Calculations on a neutral S vacancy defect (v_S) in tetragonal AgAlMg2S4 [I-42m, tetragonal] (S-rich growth conditions) with r2SCAN+rVV10 yield a ΔEf of 3.7 eV.
With r2SCAN, we obtain for a neutral Nb vacancy defect (v_Nb) in weberite-type Gd3NbO7 [Cmcm, orthorhombic] (Nb-rich growth conditions) a ΔEf of 14.8 eV.
With r2SCAN, we obtain for a neutral N vacancy in Zr8O2N3 [C2/m] (N-rich) a ΔEf of 3.4 eV.
Calculations on a neutral O vacancy in HfZrO [P21/c] (O-rich) with r2SCAN yield a ΔEf of 5.7 eV.
Calculations on a neutral O vacancy defect (v_O) in tetragonal AsBa2NiO3Sc [P4/nmm, tetragonal] (O-rich growth conditions) with r2SCAN yield a ΔEf of 6.0 eV.
With r2SCAN+rVV10, we obtain for a neutral Rh vacancy defect (v_Rh) in cubic MnRh3 [Pm-3m, cubic] (Rh-rich growth conditions) a ΔEf of 2.0 eV.
With r2SCAN, we obtain for a neutral S vacancy defect (v_S) in orthorhombic BaPdS2 [Cmcm, orthorhombic] (S-rich growth conditions) a ΔEf of 2.1 eV.
Calculations on a neutral Se vacancy defect (v_Se) in orthorhombic CuPbPdSe3 [P212121, orthorhombic] (Se-rich growth conditions) with r2SCAN yield a ΔEf of 1.1 eV.
With r2SCAN, we obtain for a neutral Co vacancy in Fe13Co3 [P4/mmm] (Co-rich) a ΔEf of 2.5 eV.
Calculations on a neutral Cd vacancy in Cd5OS4 [I-4] (Cd-rich) with r2SCAN+rVV10 yield a ΔEf of 4.1 eV.
With r2SCAN, we obtain for a neutral Zn vacancy in Zn2HfO4 [C2/m] (Zn-rich) a ΔEf of 6.0 eV.
Calculations on a neutral S vacancy in MgSc2S4 [Fd-3m] (S-rich) with r2SCAN yield a ΔEf of 4.6 eV.
Calculations on a neutral O vacancy defect (v_O) in tetragonal FeGaMgO4 [P4122, tetragonal] (O-rich growth conditions) with r2SCAN+U yield a ΔEf of 5.2 eV.
With r2SCAN, we obtain for a neutral Mg vacancy in Mg3Au6In [P21/m] (Mg-rich) a ΔEf of 1.2 eV.
With r2SCAN+U, we obtain for a neutral O vacancy defect (v_O) in rhombohedral CdNi2O6Te [R3, rhombohedral] (O-rich growth conditions) a ΔEf of 3.1 eV.
Calculations on a neutral C vacancy defect (Va_C) in trigonal CMoV [P3m1, trigonal] (C-rich growth conditions) with r2SCAN yield a ΔEf of 2.2 eV.